PW6B95-D3(BJ)//ωB97X-D3(BJ) predicts that gaseous RuO(CH3N(CH3)NH)F3 (remark: spin-contaminated) has a relative energy of the triplet state (singlet taken as zero) of 22.9 kJ/mol.

CCSD(T)//ωB97X-D3(BJ) predicts that the gas-phase ion-pair formation e⁻ + As(OEt)3 → As(OEt)2⁺ + OEt⁻ + e⁻ (remark: not checked against measurements) has a thermochemical threshold at 0 K of 8.50 eV.

DFT-r2SCAN predicts that Sn in solid solution in W₂C (P3̄1m) (chemical potentials bounded by the elemental phases or spontaneous vacancy formation, competing compounds not considered) (remark: this method missed its lab check; this route is in doubt) has an equilibrium Ea for W-vacancy-assisted diffusion from the ground-state site, W-rich of 3.71 eV and a C-rich equilibrium activation enthalpy of diffusion via V_W, with its most stable site as the zero of energy of 3.66 eV.

PBEsol ΔSCF on r²SCAN geometries predicts that the calcium–fluorine complex (CaGa–FO) in monoclinic Ga₂O₃ (charge 0, on the O site with 3 Ga at 1.84 to 1.94 Å and the Ga site with 6 O at 1.94 to 2.07 Å, atom: F with 2 Ga at 1.91 to 2.15 Å and 1 Ca at 2.25 Å, part of the defect) (remark: such values missed their lab check, which had only other elements) has a F 1s core-level binding energy shift relative to substitutional F on the O site in charge state +1 of -0.32 eV.

DFT-r2SCAN predicts that a manganese-for-aluminum substitution (MnAl) in MgAl₂O₄ spinel has a number of unpaired spins in charge state +1 of 3, a number of unpaired spins in charge state 0 of 4, a number of unpaired spins in charge state -1 of 5, a local magnetic moment on the Mn atom in charge state +1, within its PAW sphere of 2.90 μ_B, a local magnetic moment on the Mn atom in charge state 0, within its PAW sphere of 3.69 μ_B and a local magnetic moment on the Mn atom in charge state -1, within its PAW sphere of 4.48 μ_B.

DFT-r2SCAN predicts that a Zn atom (bonded to 4 O; 3.25 Å from the defect) at interstitial H (charge +1; as a hydroxyl; nearest metals Ga at 2.4 Å, In at 2.6 Å, In at 2.8 Å, In at 2.9 Å and Zn at 3.2 Å) in amorphous multicomponent oxide with In, Ga and Zn cations in a mole ratio of 10:1:1 (remark: not checked against measurements; a learned potential made the glass; includes a lasting rearrangement of the glass; without the cell's charged background, about 0.2 eV higher per unit of positive charge; with the core hole its sign may differ) has an initial-state Zn 1s binding energy relative to the average for zinc in the defect-free film of -0.44 eV and a Zn 1s binding energy shift in the initial-state approximation, relative to the same atom without the defect of 0.07 eV.

LAK ΔSCF on r²SCAN geometries gives a Zn atom (neighbours O at 1.93, 1.95 and 1.98 Å; H at 1.65 Å; nearest metal Zn at 2.77 Å; 1.65 Å from the defect) at interstitial H (charge -1; as H on metal; nearest metals Zn at 1.7 Å, In at 2.0 Å, Zn at 2.7 Å, In at 2.8 Å and Zn at 2.9 Å) in a-InZnO (In:Zn = 1:2) (remark: not checked against measurements; a learned potential made the glass; usually not the lowest form at this charge; includes a lasting rearrangement of the glass; without the cell's charged background, about 0.2 eV higher per unit of positive charge) a ΔBE(Zn 2p) relative to the Zn mean in the defect-free film of -0.05 eV.

r²SCAN with a full core hole gives an O atom (of a hydroxyl; neighbours Ga at 2.08 Å (which has 6 O), In at 2.14 Å (5 O), Ga at 2.16 Å (5 O); H at 0.992 Å; 0.99 Å from the defect) at interstitial H (charge +1; as a hydroxyl; nearest metals In at 2.6 Å, Ga at 2.6 Å, Ga at 2.7 Å, In at 2.9 Å and In at 2.9 Å) in a-InGaO (In:Ga = 3:1) (spectrum broadened by 1 eV, photon energies calibrated using the experimental ZnO peak) (remark: such values missed their lab check; a learned potential made the glass) a X-ray absorption onset E_onset at the O K edge (0.25 Mb criterion) of 533.80 eV, an E_centroid (O K-edge XAS, 528–548 eV) of 539.55 eV, an O K-edge NEXAFS peak position (1st of 2) of 537.4 eV and an O K-edge absorption peak energy (2nd of 2 peaks) of 540.0 eV.

RPBE on rescaled r²SCAN geometries predicts that a freestanding 0.8 nm (112̄0) film of Ni₂Al₃ (P3̄m1) (4 atomic layers thick, [0001] transport direction, T = 300 K) (remark: not checked against measurements) has a ballistic conductance per unit width at E − EF = -0.2 eV of 7.13 G₀/nm, a ballistic conductance per unit width at E − EF = -0.1 eV of 6.55 G₀/nm, a ballistic conductance per unit width at E − EF = +0.1 eV of 6.60 G₀/nm and a ballistic conductance per unit width at E − EF = +0.2 eV of 6.54 G₀/nm.

harmonic transition-state theory on RPBE//rev-vdW-DF2 gives the reaction MoO(acac)2(OH)* → MoO2(acac)2* + H* on Mo(111) (acac: acetylacetonate) (remark: the barrier may be far too high, as the path may not begin at the reactant's lowest pose) a log10 of the backward rate constant in site⁻¹ s⁻¹ at 300 °C and unit coverages of 0.4.

harmonic transition-state theory on r²SCAN+rVV10//rev-vdW-DF2 gives RhCl(PF₃)₂* + Si* → Rh(PF₃)₂* + SiCl* over Rh(211) at an Si precoverage of 4.5 per nm² (1.78 nm² surface supercell) (remark: the same calculation in rev-vdW-DF2 missed its lab check on clean surfaces' barriers; a bond is so stretched that an adsorbate may be little more than its pieces; it may split as it lands; the slab's lower magnetic state isn't used; may be too fast, as any rise to the separated fragments isn't counted) a common logarithm of the rate constant of the forward reaction in s⁻¹ per site, at 200 °C and unit coverages of 2.2, a common logarithm of the rate constant of the forward reaction in s⁻¹ per site, at 300 °C and unit coverages of 4.1 and a common logarithm of the rate constant of the forward reaction in s⁻¹ per site, at 400 °C and unit coverages of 5.4.

PBE0-D3(BJ)/SMD//B3LYP-D4 predicts that Si–O bond cleavage in SiF₃-OSi(OH)₃ (a cluster model of SiO₂) by HF₂⁻ in aqueous solution (no further explicit waters, etchant at 1 mol/L, associative path) (remark: this method missed its lab check; the change with temperature is unreliable; with so few waters the barrier may be far off) has a decadic logarithm of the Eyring–Polanyi rate per bond in s⁻¹ at 80 °C with etchant at 1 mol dm⁻³ of 3.8.

DFT-HSE06 predicts that gallium on the silicon site near the interface of Si₃N₄ on polar-face Al₀.₂₅Ga₀.₇₅N (5.6 Å into a-Si₃N₄ from interface 1, where Si₃N₄ meets the metal-polar (0001) face of Al₀.₂₅Ga₀.₇₅N, site with 4 bonds to N) (remark: one site in one model; shallow levels aren't counted; includes a wider rearrangement of the stack) has a stable charge state q at EF = EV (Al₀.₂₅Ga₀.₇₅N) of 1 e and an equilibrium charge state with EF at the conduction band edge of Al₀.₂₅Ga₀.₇₅N of -1 e.

r²SCAN+rVV10 predicts that SiMe2(NMe2)2 adsorbed on aminated monoclinic HfO2(001), with 3.8 bridging NH2 and 3.8 bridging OH per nm² (associative (non-dissociative) adsorption at 0.95 nm⁻²) (remark: the surface is metastable, as it has a lower form) has a N-H(surf)···N hydrogen bond length (shortest, H···N) of 2.15 Å, a largest Δr(Si–N) upon adsorption of 0.023 Å and a largest Δr(C–N) upon adsorption of 0.012 Å.

PBEsol on rescaled r²SCAN geometries predicts that a single O atom inserted into amorphous Mo₃₆Si₁₈N₄₆ (single-cell result, most stable binding site, local environment Si 1.62, Si 1.64, N 2.56 Å, without zero-point energy) (remark: not checked against measurements; a most stable site has a host atom moved to another place, and a lower one may have been missed; a learned potential made the glass) has an absorption energy per atom at the most stable site relative to triplet-state O₂ gas of -3.50 eV.

r²SCAN on HSE06 geometries gives a magnesium-for-aluminum substitution (MgAl) in theta-Al₂O₃ (charge +1, spin 1, on the Al site with 6 O at a mean 1.93 Å, about Cs symmetry, nucleus: O with 3 Al at 1.77 to 1.90 Å, 3.06 Å from the atom with the most spin) (remark: in a test radical the isotropic part was over 25% off the all-electron value) an a_iso(¹⁷O) of -3.60 MHz and an electron–nuclear dipolar coupling constant T for ¹⁷O (A∥ = A_iso + 2T) of -3.87 MHz.

r²SCAN+rVV10 predicts that the band of the O-H stretch of hydrogen-bonded OH bonded to Si (one mode per cell) at the reacting site after the step O-H* + (O)2MoCl3* → (O)3MoCl2* + HCl (earlier: MoCl5 binds at O-H and loses Cl as HCl, then the grafted group loses Cl as HCl to another O-H) on amorphous SiO₂ surface with 4.1 OH groups per nm² (1.5 nm² supercell) (remark: such values missed their lab check in r2SCAN+rVV10; one small patch, and a learned potential made the glass; the product may have lower forms) has a vibrational frequency in the harmonic approximation of 3654 cm⁻¹ and a vibrational wavenumber in the harmonic approximation with hydrogen exchanged for deuterium of 2659 cm⁻¹.

PBEsol on r²SCAN geometries gives an extra Co atom in amorphous ZrSiO4 (charge +2, Fermi level at mid-gap, mean over cells' lowest sites) (remark: not checked against measurements; a learned potential made the glass) a solution energy referenced to bulk Co of 1.23 eV and a dissolution energy with respect to a free Co atom of -4.59 eV.

G0W0@ωB97X-D3(BJ)//ωB97X-D3(BJ) predicts that gaseous ZnCl(O2CH) (name: chloro(formato)zinc) (remark: not checked against measurements) has an ionisation energy of occupied level 8, counted from the highest, degenerate levels grouped of 16.5 eV, an ionisation energy of occupied level 9, counted from the highest, degenerate levels grouped of 17.3 eV, an ionisation energy of occupied level 10, counted from the highest, degenerate levels grouped of 18.6 eV, an ionisation energy of occupied level 11, counted from the highest, degenerate levels grouped of 18.7 eV, an ionisation energy of occupied level 12, counted from the highest, degenerate levels grouped of 18.9 eV and an ionisation energy of occupied level 13, counted from the highest, degenerate levels grouped of 21.2 eV.

rev-vdW-DF2 predicts that an ordered monolayer of C6H6O (R-OH → RO* + H*, R = phenyl, H* on a surface anion) on bare tetragonal SrTiO3(001), SrO-ended (grafting density 2.2 molecules/nm², 2 per simulation cell) has an average number of bonds anchoring the adsorbate to the surface of 4.5 per molecule, an average distance from the adsorbate's O to the surface Sr atoms it is bonded to of 2.66 Å and an average distance from the adsorbate's C to the surface Sr atoms it is bonded to of 3.13 Å.

RPBE on r²SCAN geometries predicts that Y on Si's site in NiSi2 (Fm-3m) (rich limits set by the pure elements or spontaneous vacancies, ignoring other compounds) (remark: not checked against measurements) has a heat of solution of bulk yttrium at the Ni-rich limit of 0.30 eV and a heat of solution of bulk yttrium at the Si-rich limit of 0.77 eV.

harmonic transition-state theory on RPBE//rev-vdW-DF2 gives CH₃CH(CH₃)OH* → CH₃C(CH₃)OH* + H* on Ru(0001) already carrying 5.9 × 10¹⁴ Cl adatoms/cm² (1.02 nm² surface supercell) (remark: the barrier may be too high, as the path starts above the reactants' lowest state; the barrier may be too low, as DFT didn't follow the whole path; may be too fast, as any rise to the separated fragments isn't counted) a lg(k_fwd/s⁻¹) at 200 °C of 1.1, a lg(k_fwd/s⁻¹) at 300 °C of 3.3, a lg(k_fwd/s⁻¹) at 400 °C of 4.9 and a log10(reaction probability per collision from the gas) at 300 °C, site blocking by the layer ignored of -14.7.

RPBE predicts that the boron–vacancy complex (Bᵢ–Vac_Ti) in TiSi (Pnma) (remark: not checked against measurements; a lower pair with a displaced host atom isn't counted; only metastable, as the same atoms are lower as a pair) has a ΔEf relative to the most stable B site (Ti-rich limit set by E_f = 0 for a native defect) of 5.67 eV, a ΔEf relative to the most stable B site (Si-rich limit set by E_f = 0 for a native defect) of 0.00 eV and a formation energy above that of the most favorable B site, for chemical potentials at the middle of their allowed range of 2.47 eV.

RPBE//rev-vdW-DF2 gives CH₂NCH₂ on η2-CuAl(001), Al/Cu termination, axes chosen so that b < c < a (remark: the same calculation in rev-vdW-DF2 missed its lab check) an E_f [CH₄(g)/NH₃(g)/H₂(g) reference] of 2.49 eV.